isolated Co(ads) at step B (triangular microfacet) of Os(0001) was studied in transition-state theory on RPBE with r2SCAN+rVV10's prefactor (remark: the same calculation in r2SCAN+rVV10 missed its lab check on barriers), where its intralayer hop rate per path on the terrace, 25 °C equals 2.1e+07 s⁻¹, its intralayer hop rate per path on the terrace, 100 °C equals 2.3e+08 s⁻¹, its intralayer hop rate per path on the terrace, 250 °C equals 3.5e+09 s⁻¹ and its intralayer hop rate per path on the terrace, 400 °C equals 1.6e+10 s⁻¹. Within transition-state theory on PBEsol with r2SCAN+rVV10's prefactor, isolated Sn(ads) at step B (triangular microfacet) of Ag(111) (remark: the same calculation in r2SCAN+rVV10 missed its lab check on barriers; the adatom is metastable, as it's lower once it enters or rearranges the surface; only a scale, as the barrier is under 3 kT) is found to have an intralayer hop rate per path on the terrace, 25 °C of 2.2e+11 s⁻¹, an intralayer hop rate per path on the terrace, 100 °C of 3.2e+11 s⁻¹, an intralayer hop rate per path on the terrace, 250 °C of 4.7e+11 s⁻¹ and an intralayer hop rate per path on the terrace, 400 °C of 5.9e+11 s⁻¹. a single Pd adatom at a B-type step on Pd(111) was studied in transition-state theory on RPBE with PBEsol's prefactor (remark: the same calculation in r2SCAN+rVV10 missed its lab check on barriers; the slab's magnetism may be an artefact), where its intralayer hop rate per path on the terrace, 25 °C equals 2.5e+10 s⁻¹ and its intralayer hop rate per path on the terrace, 100 °C equals 5.9e+10 s⁻¹. a single Sn adatom at a B step (with a triangular microfacet) of Ir(111) was studied in transition-state theory on r2SCAN+rVV10 (remark: this method missed its lab check on barriers; the program warned about an electronic state), where its intralayer hop rate per path on the terrace, 25 °C equals 3.6e+09 s⁻¹, its intralayer hop rate per path on the terrace, 100 °C equals 1.2e+10 s⁻¹ and its intralayer hop rate per path on the terrace, 250 °C equals 4.8e+10 s⁻¹. Within transition-state theory on RPBE with r2SCAN+rVV10's prefactor, isolated Ag(ads) at step B (triangular microfacet) of Au(111) (remark: the same calculation in r2SCAN+rVV10 missed its lab check on barriers; only a scale, as the barrier is under 3 kT) is found to have an intralayer hop rate per path on the terrace, 25 °C of 9.7e+10 s⁻¹, an intralayer hop rate per path on the terrace, 100 °C of 1.6e+11 s⁻¹, an intralayer hop rate per path on the terrace, 250 °C of 3e+11 s⁻¹ and an intralayer hop rate per path on the terrace, 400 °C of 4.2e+11 s⁻¹. Within transition-state theory on RPBE, a single Ta adatom at a square-microfacet (A-type) step on the Ni(111) surface (remark: the same calculation in r2SCAN+rVV10 missed its lab check on barriers; the adatom is metastable, as it's lower once it enters or rearranges the surface; only a scale, as the barrier is under 3 kT) is found to have an intralayer hop rate per path on the terrace, 100 °C of 1.5e+11 s⁻¹, an intralayer hop rate per path on the terrace, 250 °C of 3.4e+11 s⁻¹ and an intralayer hop rate per path on the terrace, 400 °C of 5.2e+11 s⁻¹. a single Au adatom at a close-packed step of fcc Co(100) was studied in transition-state theory on r2SCAN+rVV10 with RPBE's prefactor (remark: this method missed its lab check on barriers), where its intralayer hop rate per path on the terrace, 25 °C equals 210000 s⁻¹, its intralayer hop rate per path on the terrace, 100 °C equals 5e+06 s⁻¹, its intralayer hop rate per path on the terrace, 250 °C equals 1.8e+08 s⁻¹ and its intralayer hop rate per path on the terrace, 400 °C equals 1.3e+09 s⁻¹. a single bismuth adatom at a close-packed step of W(110) was studied in transition-state theory on PBEsol with r2SCAN+rVV10's prefactor (remark: the same calculation in r2SCAN+rVV10 missed its lab check on barriers), where its intralayer hop rate per path on the terrace, 25 °C equals 190 s⁻¹, its intralayer hop rate per path on the terrace, 100 °C equals 18000 s⁻¹, its intralayer hop rate per path on the terrace, 250 °C equals 3.4e+06 s⁻¹ and its intralayer hop rate per path on the terrace, 400 °C equals 6.1e+07 s⁻¹.